DFT results

When interstitial O near the interface of amorphous Al2O3 on amorphous InGaZn4O7 (0.1 Å into the amorphous Al2O3 from interface 1, bonded to 2 O at charge +2, bonded to 2 Al + 3 Zn at charge -2) is calculated with DFT (r2SCAN) (remark: one site in one model; shallow levels aren't counted; includes a wider rearrangement of the stack; the defect moves or rebonds away from this site), the stable charge state at the VBM of amorphous InGaZn4O7 is 0.00 e and the stable charge q with the Fermi energy at the amorphous InGaZn4O7 conduction-band edge is -2 e.